Calculated properties

compound, system, theory, remark, result
unsupported 5-cation-layer (111) slab cleaved from ferroelectric o-Hf0.5Zr0.5O2 (Pca21), "polar axis c, Hf and Zr in alternate planes, with 1 × (O replaced by 2 F) on each face per 45 Å² cell", r²SCAN+rVV10, the same calculation in HSE06 missed its lab check; the k-mesh can miss a band edge, ionization energy from the bulk VBM at the positive polar surface 7.43 eV; IE from the bulk valence band edge (P⁻ face) 8.92 eV
unsupported 6-cation-layer (001) slab cleaved from ferroelectric o-ZrO2 (Pca21), "polar axis c, with 2 HCl taken up on each face per 27 Å² cell, faces named by its polarization as cut", r²SCAN+rVV10, "not checked against measurements; the film left that phase as it relaxed, and what it became depends on the search; sensitive to the arrangement of H; the k-mesh can miss a band edge", ionization energy (IE) of the surface toward which the polarization points 8.04 eV; IP on the negative side of the polarization 8.05 eV; electron affinity E_vac − E_C on the side with positive bound polarization charge 4.26 eV; P− surface electron affinity 4.26 eV; theoretical energy band gap (counting any surface states) 3.8 eV
freestanding (100)-oriented monoclinic HfO2 (P21/c) thin film with a thickness of 6 cation layers, with 2 HF taken up on each face per 27 Å² cell, one-shot HSE06 on r²SCAN+rVV10 orbitals and geometries, this method missed its lab check; sensitive to the arrangement of H; the k-mesh can miss a band edge, ionisation energy I from bulk E_v (mean of top and bottom faces) 8.71 eV